According to LC-ωPBE-D3(BJ)/SMD//B3LYP-D4, the aqueous cleavage of the Si-O bond of Si(CH2Cl)(CH3)2-OSiH3 (a cluster model of a silylated oxide or low-k film) by F⁻ (associative attack at 1 molar etchant, with 3 more water molecules included explicitly) (remark: this method missed its lab check; the change with temperature is unreliable) has a per-bond log10 TST rate (rate in s⁻¹) for 1 M etchant at T = 80 °C of -2.7.

At the PBE0-D3(BJ)/SMD//B3LYP-D4 level, the aqueous cleavage of the Si-Si bond of SiH3-SiH3 (a cluster model of silicon) by NH2O⁻ (3 further explicit waters, etchant at 1 mol/L, associative path) (remark: this method missed its lab check; the change with temperature is unreliable) shows a per-bond log10 TST rate (rate in s⁻¹) for 1 M etchant at T = 80 °C of 4.0.

At the r²SCAN-D4/SMD//B3LYP-D4 level, the aqueous cleavage of the Si-N bond of SiF3-NHSiH3 (a cluster model of silicon nitride) by H3PO4 (no further explicit waters, etchant at 1 mol/L, associative path) (remark: this method missed its lab check; the change with temperature is unreliable; ωB97M-V's Si-N barriers are far below those from measured etch rates) shows a per-bond log10 TST rate (rate in s⁻¹) for 1 M etchant at T = 80 °C of 7.4 and a per-bond log10 TST rate (rate in s⁻¹) for 1 M etchant at T = 160 °C of 6.9.

At the r²SCAN-D4/SMD//B3LYP-D4 level, the aqueous cleavage of the Si-O bond of SiF3-OSi(OH)3 (a cluster model of SiO2) by HF2⁻ (4 further explicit waters, etchant at 1 mol/L, associative path) (remark: this method missed its lab check; the change with temperature is unreliable) shows a per-bond log10 TST rate (rate in s⁻¹) for 1 M etchant at T = 80 °C of 9.5.

According to r²SCAN-D4/SMD//B3LYP-D4, the aqueous cleavage of the Si-N bond of Si(OH)3-NHSiH3 (a cluster model of silicon nitride) by OH⁻ (no further explicit waters, etchant at 1 mol/L, associative path) (remark: this method missed its lab check; the change with temperature is unreliable; with so few waters the barrier may be far off; ωB97M-V's Si-N barriers are far below those from measured etch rates) has a per-bond log10 TST rate (rate in s⁻¹) for 1 M etchant at T = 80 °C of 2.4.

According to LC-ωPBE-D3(BJ)/SMD//B3LYP-D4, acidic In–P hydrolysis (cluster: InCl2(H2O)-PH2, model for: InP, etchant: aq. H3O⁺) (hydrolysis in 1 M etchant with 3 extra explicit solvent waters) (remark: this method missed its lab check; the change with temperature is unreliable; the metal has fewer neighbors than in many solids, so may react far more easily than its film; the metal may hold too few waters; ωB97M-V's barriers on metals are below measured ones) has a per-bond log10 TST rate (rate in s⁻¹) for 1 M etchant at T = 80 °C of 3.3 and a per-bond log10 TST rate (rate in s⁻¹) for 1 M etchant at T = 160 °C of 3.2.

At the r²SCAN-D4/SMD//B3LYP-D4 level, oxidation by aqueous HO2⁻ of the Ge–Ge bond in germanium modeled as a GeH2(GeH3)–GeH3 cluster (6 extra explicit waters, c(etchant) = 1 mol/L, oxidation in one step) (remark: this method missed its lab check; the change with temperature is unreliable; ωB97M-V's barriers for Ge and SiGe are far above those from measured etch rates) shows a per-bond log10 TST rate (rate in s⁻¹) for 1 M etchant at T = 80 °C of -1.1.

According to PBE0-D3(BJ)/SMD//B3LYP-D4, Si-Si scission by NH2O⁻(aq) (Si model cluster: SiF3-SiH3) (associative attack at 1 molar etchant, with 3 more water molecules included explicitly) (remark: this method missed its lab check; the change with temperature is unreliable) has a per-bond log10 TST rate (rate in s⁻¹) for 1 M etchant at T = 80 °C of 5.3.

At the ωB97M-V/C-PCM//B3LYP-D4 level, the Ge–Si bond oxidation reaction between GeH(OH)2-SiH3 (cluster representation of SiGe) and the aqueous H2O2/HCl system (3 extra explicit H2O, preassociated etchant at 1 mol/L, multistep oxidation) (remark: this method missed its lab check; the change with temperature is unreliable; ωB97M-V's barriers for Ge and SiGe are far above those from measured etch rates) shows a log10 of the Eyring rate constant per bond (s⁻¹) at 80 °C and 1 M preassociated etchant of 4.5.

According to ωB97M-V/C-PCM//B3LYP-D4, OH⁻ attack on an InF2(H2O)-NHIn(OH)2(H2O) cluster representing InN with In–N bond rupture in aqueous medium (hydrolysis in 1 M etchant with 3 extra explicit solvent waters) (remark: this method missed its lab check; the change with temperature is unreliable; the metal has fewer neighbors than in many solids, so may react far more easily than its film; the metal may hold too few waters; ωB97M-V's barriers on metals are below measured ones; forms with a further bridge, which can be much lower, were left out) has a per-bond log10 TST rate (rate in s⁻¹) for 1 M etchant at T = 80 °C of 4.8.

At the ωB97M-V/C-PCM//B3LYP-D4 level, the aqueous cleavage of the Si-O bond of SiF-O at a bridgehead of the cage Si(OSiH2O)3SiH (a cluster model of SiO2) by H3PO4 (associative attack at 1 molar etchant, with 3 more water molecules included explicitly) (remark: this method missed its lab check; the change with temperature is unreliable) shows a per-bond log10 TST rate (rate in s⁻¹) for 1 M etchant at T = 80 °C of 0.9 and a per-bond log10 TST rate (rate in s⁻¹) for 1 M etchant at T = 160 °C of 1.0.

At the ωB97M-V/C-PCM//B3LYP-D4 level, HF2⁻ attack on a SiF3-N(CH3)SiH3 cluster representing SiCN with Si–N bond rupture in aqueous medium (associative attack at 1 molar etchant, with 3 more water molecules included explicitly) (remark: this method missed its lab check; the change with temperature is unreliable; ωB97M-V's Si-N barriers are far below those from measured etch rates) shows a per-bond log10 TST rate (rate in s⁻¹) for 1 M etchant at T = 80 °C of 6.5.